First-principles data

Al7Au2Sr3 [C2/m, No. 12], Hg at the Al position (7-fold site), site fraction 1/21 by MACE-MPA-0 (machine-learned potential) => substitutional energy 0.13 eV
cubic Laves phase Co2Ti, Hf at the Ti position, site fraction 1/8 by DFT (r2SCAN) => substitutional energy -0.15 eV
SbTe [P-3m1], Ga substituting for Sb (site 2 of 3), 5.56% Ga by HSE06+D3(BJ) => calculated E_LUMO − E_HOMO 0.000 eV
BiSc2Ba3O9 [P-3m1, No. 164] by DFT (PBEsol) => electronic density of states near the Fermi level (within about 0.4 eV) 0.596 states/eV per atom
Zn2HgSSe2 [I-4m2, No. 119], (100) facet, film thickness 8.0 Å by TASK => conduction band minimum below the vacuum level 3.64 eV
Mo7TiN8 [P-6m2, No. 187], C at the N position (site 4 of 4), x_C = 12.5% by DFT (PBEsol) => electronic density of states near the Fermi level (within about 0.4 eV) 0.442 states/eV per atom
Cu3Sr2O5 [Cmmm, No. 65], C at the O position (site 1 of 3), x_C = 20% by DFT (r2SCAN) => electronic density of states near the Fermi level (within about 0.4 eV) 0.274 states/eV per atom
RuTaBa2O6 [P4/mmm, No. 123], neutral C interstitial, 30-site supercell by DFT (r2SCAN) => electronic density of states near the Fermi level (within about 0.4 eV) 0.069 states/eV per atom, spin polarization near EF -58.57 %, total spin moment per cell 1 μ_B, max. atomic spin moment ms 0.519 μ_B
LiCaAs [Pnma], (001) surface, 11.8 Å film by HISS => calculated bandgap 1.42 eV
Au3SnBiSb [Cmcm] by PET-OMAD-S (machine-learned potential) => formation energy per atom -0.02 eV atom⁻¹
VZr2Hf2S10 [P3m1, No. 156], As at the S position (site 2 of 10), site fraction 1/30 by rVV10 => substitutional energy 2.84 eV
CoRhLa6 [R-3, No. 148], Ni at the Rh position, site fraction 1/4 by hybrid DFT (HSE06) => substitutional energy 1.52 eV
Fe2Al, (0001) film, about 10 Å thick ({111} on the underlying cubic axes), with Co for the outermost Fe by DFT (PBEsol) => E_vac − EF 4.14 eV
Sr2AuIn3 [Cm], (010) surface, 7.3 Å film by r²SCAN+SOC => E_vac − EF 3.57 eV
hexagonal TiB2 by LAK => electronic density of states near the Fermi level (within about 0.4 eV) 0.129 states/eV per atom
SrNiCuSi [R3m], (11-20) surface, 4.0 Å film by DFT-LDA => E_vac − EF 3.02 eV
Ir2NiO6 [P42/mnm], (001) surface, 18.5 Å film by DFT (r2SCAN) => net spin moment 0.30 μB/atom
Ru2NiCuAl4 [I4mm] by SevenNet-0 (machine-learned potential) => VRH shear modulus G 35.51 GPa, modulus of elasticity (Hill average) 99.12 GPa, C11 227.2 GPa, C12 118.2 GPa, C13 139.5 GPa, C33 180.8 GPa
PbCdAsP [Cc, No. 9], (010) facet, film thickness 4.3 Å by PET-OMat-S (machine-learned potential) => specific surface energy 0.36 J/m²
MgGeF4 [P1], sheet, 1 layer by r²SCAN+rVV10 (remark: doubtful: it includes the strain energy of another functional's geometry) => formation energy per atom -2.96 eV atom⁻¹
V8N [P42/mnm, No. 136] by DFT (r2SCAN) => electronic density of states near the Fermi level (within about 0.4 eV) 0.994 states/eV per atom
Rh4La2Ge3Si [P-4m2, No. 115], Au at the Rh position (site 1 of 3), site fraction 1/16 by r²SCAN+D3(BJ)-ATM => electronic density of states near the Fermi level (within about 0.4 eV) 0.591 states/eV per atom
MgCaBa [C2/m, No. 12], Pb at the Mg position, site fraction 1/12 by SG4 (remark: doubtful: the average over energy may be far from the value at the Fermi level itself, and can even change the other way) => electronic density of states near the Fermi level (within about 0.4 eV) 1.202 states/eV per atom
TiTaW4 [Cmmm], (100) surface, 6.7 Å film by PET-OMAD-S (machine-learned potential) => specific surface energy 3.09 J/m²